First-principles data

| formula | case | method | remark | molecular adsorption energy (negative if bound) [eV] |
|---|---|---|---|---|
| amorphous Al2O3 with 7.2 OH per nm² | bis(cyclopentadienyl)dimethylhafnium adsorbed, 1.11 nm² cell | HSE06-D3(BJ)//r2SCAN+rVV10 | not checked against measurements; includes a surface proton's move; one patch of a glass that a learned potential made; the slab has a lower form | -1.11 |
| Cl-terminated Si₀.₅Ge₀.₅(100)-(2×1) (one Cl per dimer atom) | AsH3 adsorbed, simulation cell cross-section 1.22 nm² | ωB97M-V//r2SCAN+rVV10 | not checked against measurements; one random arrangement of the alloy | -0.17 |